Calculations on the reaction [C2H3O2]* + Mo(CO)6 → [C2H3O2]Mo(CO)5* + CO at a full inhibitor layer of acetic acid (bound by AcOH → C2H3O2* + ½ H2; 7.4 per nm²) on bare tungsten(110) (10 Pa gas pressure, 1.48 nm² cell) with transition-state theory on optB88-vdW//r2SCAN+rVV10 (remark: not checked against measurements; with estimated vibrations) yield a Arrhenius activation energy of the reaction from the adsorbed state (250 °C) of 1.23 eV, a log10 of the rate constant of the reaction from the adsorbed state in s⁻¹ (250 °C) of -1.8, a log10 of the reverse rate constant in s⁻¹ (250 °C) of 5.1 and a log10 of the reaction probability per collision (250 °C) of -14.8.

With transition-state theory on ωB97M-V//r2SCAN+rVV10, we obtain for the reaction Cl* + SiH3Me → H* + SiH2MeCl (SiH3Me = methylsilane) on Cl-terminated Si(100)-(2×1), one Cl per surface dimer atom (10 Pa gas pressure, 1.18 nm² cell) (remark: r2SCAN+rVV10 missed its lab check on sticking probabilities) a Arrhenius activation energy of the reaction from the adsorbed state (250 °C) of 1.52 eV, a log10 of the rate constant of the reaction from the adsorbed state in s⁻¹ (250 °C) of -3.8, a log10 of the reverse rate constant in s⁻¹ (250 °C) of -2.7 and a log10 of the reaction probability per collision (250 °C) of -17.2.

Calculations on the reaction Hf(OtBu)4 → C16H35HfO4* + H* (by C-H scission; Hf(OtBu)4 = tetrakis(tert-butoxo)hafnium) at a full inhibitor layer of (dimethylamino)trimethylsilane (bound by SiMe3(NMe2) → SiC5H14N* + ½ H2; 1.9 per nm²) on bare Ru(0001) (1.57 nm² cell, gas at 10 Pa) with transition-state theory on rev-vdW-DF2//r2SCAN+rVV10 (remark: not checked against measurements; an unconfirmed saddle; the inhibitors move aside, over an unknown barrier; with estimated vibrations) yield a Arrhenius activation energy of the reaction from the adsorbed state (250 °C) of 0.61 eV, a log10 of the rate constant of the reaction from the adsorbed state in s⁻¹ (250 °C) of 5.5, a log10 of the reverse rate constant in s⁻¹ (250 °C) of 4.9 and a log10 of the reaction probability per collision (250 °C) of -15.2.

With transition-state theory on rev-vdW-DF2//r2SCAN+rVV10, we obtain for the reaction O-H* + HfCpCl3 → O-Hf(C5H5)Cl2* + HCl (HfCpCl3 = trichloro(cyclopentadienyl)hafnium) on Cu2O(100) model of the Cu native oxide, with 5.6 bridging OH sites per nm² (10 Pa gas pressure, 1.43 nm² cell) (remark: this method missed its lab check on sticking probabilities; includes a rearrangement of the surface) a Arrhenius activation energy of the reaction from the adsorbed state (250 °C) of 0.55 eV and a log10 of the rate constant of the reaction from the adsorbed state in s⁻¹ (250 °C) of 7.2.

Calculations on the reaction O-H* + Ru(EtCp)2 → O-Ru(EtCp)* + EtCpH (Ru(EtCp)2 = bis(ethylcyclopentadienyl)ruthenium) at a full inhibitor layer of (dimethylamino)trimethylsilane (bound by SiMe3(NMe2) + H* → SiC3H9* + C2H7N; 3.4 per nm²), less one molecule per cell, on a-TiO2 slab with 4.1 surface OH per nm² (10 Pa gas pressure, 1.46 nm² cell) with transition-state theory on optB88-vdW//r2SCAN+rVV10 (remark: not checked against measurements; one patch of a glass that a learned potential made; with estimated vibrations) yield a Arrhenius activation energy of the reaction from the adsorbed state (250 °C) of 1.93 eV, a log10 of the rate constant of the reaction from the adsorbed state in s⁻¹ (250 °C) of -5.9, a log10 of the reverse rate constant in s⁻¹ (250 °C) of 3.5, a Arrhenius activation energy of desorption of the gaseous product (250 °C) of 1.37 eV, a log10 of the rate constant of desorption of the gaseous product in s⁻¹ (250 °C) of 5.1 and a log10 of the reaction probability per collision (250 °C) of -13.5.

With transition-state theory on optB88-vdW//r2SCAN+rVV10, we obtain for the reaction [C4H9S]* + MoCl5 → Cl* + [C4H9S]MoCl4* at a full inhibitor layer of butanethiol (bound by BuSH → C4H9S* + ½ H2; 5.9 per nm²), less one molecule per cell, on bare molybdenum(110) (10 Pa gas pressure, 1.54 nm² cell) (remark: not checked against measurements; from a constrained structure, not a true saddle; the adsorbed precursor is ionized, so this holds only at about one per cell; the top may be a constrained point on the way into the layer; with estimated vibrations) a Arrhenius activation energy of the reaction from the adsorbed state (400 °C) of 0.59 eV and a log10 of the rate constant of the reaction from the adsorbed state in s⁻¹ (400 °C) of 7.8.

With transition-state theory on rev-vdW-DF2//r2SCAN+rVV10, we obtain for the reaction [C5H7O2]* + Hf(NO3)4 → NO3* + [C5H7O2]Hf(NO3)3 at a full inhibitor layer of acetylacetone (enol) (bound by Hacac + NH2* → C5H7O2* + NH3; 3.4 per nm²) on amorphous Si3N4 with 4.3 NH2 and 4.3 NH per nm² (1.16 nm² cell, gas at 10 Pa) (remark: not checked against measurements; a higher saddle may lie on the way; from a constrained structure, not a true saddle; its edge-sharing tetrahedra may be unusually reactive; one patch of a glass that a learned potential made; the slab has a lower form; with estimated vibrations) a Arrhenius activation energy of the reaction from the adsorbed state (250 °C) of 4.45 eV, a log10 of the rate constant of the reaction from the adsorbed state in s⁻¹ (250 °C) of -29.8, a log10 of the reverse rate constant in s⁻¹ (250 °C) of -20.5 and a log10 of the reaction probability per collision (250 °C) of -37.2.

Calculations on the reaction [C5H6O2]H* + MoCl5 → [C5H6O2]MoCl4* + HCl at a full inhibitor layer of acetylacetone (enol) (bound by Hacac → C5H7O2* + ½ H2; 2.4 per nm²) on bare platinum(111) (10 Pa gas pressure, 1.67 nm² cell) with transition-state theory on r2SCAN+rVV10 (remark: not checked against measurements; with estimated vibrations) yield a Arrhenius activation energy of the reaction from the adsorbed state (400 °C) of 0.84 eV, a log10 of the prefactor of the reaction from the adsorbed state in s⁻¹ (400 °C) of 13.2, a log10 of the rate constant of the reaction from the adsorbed state in s⁻¹ (400 °C) of 6.9, a log10 of the reverse rate constant in s⁻¹ (400 °C) of 10.2, a Arrhenius activation energy of desorption of the gaseous product (400 °C) of 0.37 eV and a log10 of the prefactor of desorption of the gaseous product in s⁻¹ (400 °C) of 15.6.